We ran r2SCAN on TaGe2 (P6222) and found that its elongation of the equilibrium morphology is 1.12, its flatness of the Wulff polyhedron is 1, its area fraction of the dominant facet family in the Wulff shape is 49 %, its average surface energy of the equilibrium crystal shape is 1.49 J/m², its formation energy of a 5 nm nanoparticle is -0.011 eV atom⁻¹ and its sphericity of the equilibrium crystal shape is 0.96.

When μ-Nb7Fe6 is calculated with r²SCAN+rVV10, the elongation of the equilibrium morphology is 1.01, the flatness of the Wulff polyhedron is 1, the average surface energy of the equilibrium crystal shape is 2.92 J/m², the formation energy of a 5 nm nanoparticle is 0.312 eV atom⁻¹ and the sphericity of the equilibrium crystal shape is 0.98.

We ran r2SCAN on Bi5Ru2O12 (#12) and found that its elongation of the equilibrium morphology is 1.14 and its average surface energy of the equilibrium crystal shape is 0.482 J/m².

When Sc2AsTe (#166) is calculated with r²SCAN+rVV10, the elongation of the equilibrium morphology is 1.01, the flatness of the Wulff polyhedron is 1, the area fraction of the dominant facet family in the Wulff shape is 97 %, the average surface energy of the equilibrium crystal shape is 0.743 J/m², the formation energy of a 5 nm nanoparticle is -1.375 eV atom⁻¹ and the sphericity of the equilibrium crystal shape is 0.81.

When NdGaGe2O7 (#14) is calculated with r²SCAN+rVV10, the elongation of the equilibrium morphology is 1.172, the flatness of the Wulff polyhedron is 1.2, the area fraction of the dominant facet family in the Wulff shape is 22 %, the average surface energy of the equilibrium crystal shape is 1.30 J/m², the formation energy of a 5 nm nanoparticle is -2.293 eV atom⁻¹ and the sphericity of the equilibrium crystal shape is 0.92.

We ran r2SCAN on HfZrRu2 (Fm-3m) and found that its elongation of the equilibrium morphology is 1, its flatness of the Wulff polyhedron is 1, its area fraction of the dominant facet family in the Wulff shape is 50 %, its average surface energy of the equilibrium crystal shape is 2.48 J/m², its formation energy of a 5 nm nanoparticle is -0.463 eV atom⁻¹ and its sphericity of the equilibrium crystal shape is 0.97.

We ran r²SCAN+rVV10 on Bi2Ge3Te6 (#160) and found that its elongation of the equilibrium morphology is 1, its flatness of the Wulff polyhedron is 2.49, its area fraction of the dominant facet family in the Wulff shape is 54 %, its average surface energy of the equilibrium crystal shape is 0.29 J/m², its formation energy of a 5 nm nanoparticle is -0.029 eV atom⁻¹ and its sphericity of the equilibrium crystal shape is 0.78.

We ran r2SCAN on calcite-type gallium borate (#167) and found that its elongation of the equilibrium morphology is 1, its flatness of the Wulff polyhedron is 1.44, its area fraction of the dominant facet family in the Wulff shape is 82 %, its average surface energy of the equilibrium crystal shape is 0.947 J/m², its formation energy of a 5 nm nanoparticle is -2.272 eV atom⁻¹ and its sphericity of the equilibrium crystal shape is 0.85.

When orthorhombic Ti2NbAl is calculated with r2SCAN, the elongation of the equilibrium morphology is 1.05, the flatness of the Wulff polyhedron is 1.02, the area fraction of the dominant facet family in the Wulff shape is 35 %, the average surface energy of the equilibrium crystal shape is 2.186 J/m², the formation energy of a 5 nm nanoparticle is -0.013 eV atom⁻¹ and the sphericity of the equilibrium crystal shape is 0.95.

We ran r²SCAN+rVV10 on Sc4Sb3S (#65) and found that its elongation of the equilibrium morphology is 1.1, its flatness of the Wulff polyhedron is 1, its area fraction of the dominant facet family in the Wulff shape is 69 %, its average surface energy of the equilibrium crystal shape is 0.67 J/m², its formation energy of a 5 nm nanoparticle is -1.187 eV atom⁻¹ and its sphericity of the equilibrium crystal shape is 0.81.

We ran r2SCAN on Sc2CH2 (#164) and found that its elongation of the equilibrium morphology is 1, its flatness of the Wulff polyhedron is 1.97, its area fraction of the dominant facet family in the Wulff shape is 57 %, its average surface energy of the equilibrium crystal shape is 0.87 J/m², its formation energy of a 5 nm nanoparticle is -0.655 eV atom⁻¹ and its sphericity of the equilibrium crystal shape is 0.78.

We ran r²SCAN+rVV10 on gallium telluride (#140) (remark: with most of the surface rearranged) and found that its elongation of the equilibrium morphology is 2.1, its flatness of the Wulff polyhedron is 1, its area fraction of the dominant facet family in the Wulff shape is 93 %, its average surface energy of the equilibrium crystal shape is 0.23 J/m², its formation energy of a 5 nm nanoparticle is -0.175 eV atom⁻¹ and its sphericity of the equilibrium crystal shape is 0.86.